gas-phase reaction BH2Br → BHBr + H by ωB97M(2)//PBE0-D3(BJ) (remark: not checked against measurements) => enthalpy of bond dissociation at 298 K 437.8 kJ/mol
gas-phase reaction Ti(NH2)2(NMe2)2 → Ti(NH2)2(NMe2) + NMe2 by CCSD(T)//PBE0-D3(BJ) (remark: not checked against measurements) => enthalpy of bond dissociation at 298 K 336.4 kJ/mol
gas-phase reaction HfCp2(OEt)2 → HfCp2(OEt) + OEt by ωB97M-V//PBE0-D3(BJ) (remark: not checked against measurements) => enthalpy of bond dissociation at 298 K 419.3 kJ/mol, ΔG_r at 298 K and 1 bar 355 kJ/mol, ΔG_r at 500 K and 1 bar 310 kJ/mol, ΔG_r at 700 K and 1 bar 266 kJ/mol
gas-phase reaction TaCl5(NMe3) → TaCl5 + NMe3 by PBE0-D3(BJ) (remark: not checked against measurements) => enthalpy of bond dissociation at 298 K 93.0 kJ/mol, reaction entropy ΔS_r (298 K, 1 bar) 167 J/(mol K)
gas-phase reaction Zn(acac)2(AsH3) → Zn(acac)2 + AsH3, acac: acetylacetonato by ωB97M(2)//PBE0-D3(BJ) (remark: not checked against measurements; a ligand is only loosely held) => enthalpy of bond dissociation at 298 K 11.8 kJ/mol
gas-phase reaction Si(nPr)4 → Si(nPr)3 + nPr by PBE0-D3(BJ) => enthalpy of bond dissociation at 298 K 352.9 kJ/mol, reaction entropy ΔS_r (298 K, 1 bar) 214 J/(mol K)
the gas-phase reaction AlCl(OiPr)2 → Al(OiPr)2 + Cl by r²SCAN-D4//PBE0-D3(BJ) (remark: not checked against measurements) => enthalpy of bond dissociation at 298 K 491.0 kJ/mol
the gas-phase reaction SnF4(OMe2) → SnF4 + Me2O by r²SCAN-D4//PBE0-D3(BJ) (remark: not checked against measurements) => enthalpy of bond dissociation at 298 K 89.5 kJ/mol
the gas-phase reaction SiF4(thf) → SiF4 + THF, thf: tetrahydrofuran by CCSD(T)//PBE0-D3(BJ) (remark: not checked against measurements) => enthalpy of bond dissociation at 298 K 20.2 kJ/mol
the gas-phase reaction In(OH) → In + OH by ωB97M-V//PBE0-D3(BJ) (remark: not checked against measurements; spin-orbit coupling is treated only roughly) => enthalpy of bond dissociation at 298 K 389.9 kJ/mol, ΔG_r at 298 K and 1 bar 360 kJ/mol, ΔG_r at 500 K and 1 bar 339 kJ/mol, ΔG_r at 700 K and 1 bar 318 kJ/mol
gas-phase reaction Ni(PMe3)2 → Ni(PMe3) + PMe3 by PBE0-D3(BJ) (remark: this method missed its lab check; a ground state's spin is unsure) => enthalpy of bond dissociation at 298 K 179.2 kJ/mol, reaction entropy ΔS_r (298 K, 1 bar) 164 J/(mol K)
gas-phase reaction SnMe2(NH2)2 → SnMe2(NH2) + NH2 by PBE0-D3(BJ) (remark: not checked against measurements) => enthalpy of bond dissociation at 298 K 302.9 kJ/mol, reaction entropy ΔS_r (298 K, 1 bar) 160 J/(mol K)
gas-phase reaction YHCl2 → YCl2 + H by CCSD(T)//PBE0-D3(BJ) (remark: not checked against measurements) => enthalpy of bond dissociation at 298 K 298.0 kJ/mol
gas-phase reaction GaMe2(OH) → GaMe(OH) + Me by PBE0-D3(BJ) (remark: not checked against measurements) => enthalpy of bond dissociation at 298 K 301.7 kJ/mol, reaction entropy ΔS_r (298 K, 1 bar) 153 J/(mol K)
the gas-phase reaction SnF3(OH) → SnF2(OH) + F by PBE0-D3(BJ) => enthalpy of bond dissociation at 298 K 436.7 kJ/mol, reaction entropy ΔS_r (298 K, 1 bar) 142 J/(mol K)
gas-phase reaction SiHBr3 → SiHBr2 + Br by r²SCAN-D4//PBE0-D3(BJ) => enthalpy of bond dissociation at 298 K 365.9 kJ/mol
the gas-phase reaction Mo(PhEt)2 → Mo(PhEt) + PhEt, PhEt: ethylbenzene by PBE0-D3(BJ) (remark: not checked against measurements) => enthalpy of bond dissociation at 298 K 351.2 kJ/mol, reaction entropy ΔS_r (298 K, 1 bar) 213 J/(mol K)
gas-phase reaction WO(NH2)4 → WO(NH2)3 + NH2 by CCSD(T)//PBE0-D3(BJ) (remark: not checked against measurements) => enthalpy of bond dissociation at 298 K 292.6 kJ/mol
gas-phase reaction InMe2(OtBu) → InMe2 + OtBu by PBE0-D3(BJ) (remark: not checked against measurements) => enthalpy of bond dissociation at 298 K 319.9 kJ/mol, reaction entropy ΔS_r (298 K, 1 bar) 182 J/(mol K)
the gas-phase reaction Co(acac)(C2H4)2 → Co(C2H4)2 + acac, acac: acetylacetonato by PBE0-D3(BJ) (remark: not checked against measurements; a ground state's spin is unsure) => enthalpy of bond dissociation at 298 K 335.0 kJ/mol, reaction entropy ΔS_r (298 K, 1 bar) 186 J/(mol K)
gas-phase reaction SiCp(OMe)3 → Si(OMe)3 + Cp by PBE0-D3(BJ) (remark: not checked against measurements) => enthalpy of bond dissociation at 298 K 320.9 kJ/mol, reaction entropy ΔS_r (298 K, 1 bar) 199 J/(mol K)
the gas-phase reaction CuCp(C2H4) → CuCp + C2H4 by CCSD(T)//PBE0-D3(BJ) => enthalpy of bond dissociation at 298 K 192.0 kJ/mol
the gas-phase reaction ReCp(CO)3 → ReCp(CO)2 + CO by ωB97M(2)//PBE0-D3(BJ) (remark: not checked against measurements) => enthalpy of bond dissociation at 298 K 290.2 kJ/mol
the gas-phase reaction Ca(NMe2)2 → Ca(NMe2) + NMe2 by ωB97M-V//PBE0-D3(BJ) (remark: not checked against measurements) => enthalpy of bond dissociation at 298 K 265.6 kJ/mol, ΔG_r at 298 K and 1 bar 214 kJ/mol, ΔG_r at 500 K and 1 bar 178 kJ/mol, ΔG_r at 700 K and 1 bar 142 kJ/mol
gas-phase reaction AlCl3(py) → AlCl3 + pyridine, py: pyridine by PBE0-D3(BJ) (remark: this method missed its lab check) => enthalpy of bond dissociation at 298 K 172.4 kJ/mol, reaction entropy ΔS_r (298 K, 1 bar) 156 J/(mol K)
gas-phase reaction SiMe(OMe)3 → SiMe(OMe)2 + OMe by ωB97M(2)//PBE0-D3(BJ) (remark: not checked against measurements) => enthalpy of bond dissociation at 298 K 513.0 kJ/mol
the gas-phase reaction PCl2(NCO) → PCl2 + NCO by ωB97M(2)//PBE0-D3(BJ) (remark: not checked against measurements) => enthalpy of bond dissociation at 298 K 353.6 kJ/mol
the gas-phase reaction GeMe3(OCH2CF3) → GeMe3 + OCH2CF3 by r²SCAN-D4//PBE0-D3(BJ) (remark: not checked against measurements) => enthalpy of bond dissociation at 298 K 381.5 kJ/mol
the gas-phase reaction Y(SH)3 → Y(SH)2 + SH by ωB97M(2)//PBE0-D3(BJ) (remark: not checked against measurements) => enthalpy of bond dissociation at 298 K 391.9 kJ/mol
gas-phase reaction Mo(CO)5(CNMe) → Mo(CO)4(CNMe) + CO, CNMe: methyl isocyanide by r²SCAN-D4//PBE0-D3(BJ) (remark: this method missed its lab check) => enthalpy of bond dissociation at 298 K 170.1 kJ/mol
gas-phase reaction LaCp3 → LaCp2 + Cp by PBE0-D3(BJ) (remark: not checked against measurements) => enthalpy of bond dissociation at 298 K 404.8 kJ/mol, reaction entropy ΔS_r (298 K, 1 bar) 201 J/(mol K)
gas-phase reaction Ir(allyl)(C2H4)2 → Ir(allyl)(C2H4) + C2H4 by PBE0-D3(BJ) (remark: not checked against measurements) => enthalpy of bond dissociation at 298 K 160.9 kJ/mol, reaction entropy ΔS_r (298 K, 1 bar) 176 J/(mol K)